r²SCAN+rVV10 with HSE06 band edges run on tetragonal Rb5LiO2Te in P4/mmm, no. 123, N_O center, Δμ at the growth limit of lowest defect ΔH_f finished: defect formation energy at mid-gap = 2.81 eV